Simulation summary

F6InKMn (P-31c) by r²SCAN+U -> average partial charge on potassium by Bader partitioning 0.92 e, average partial charge on manganese by Bader partitioning 1.65 e, average partial charge on indium by Bader partitioning 2.18 e, average partial charge on fluorine by Bader partitioning -0.79 e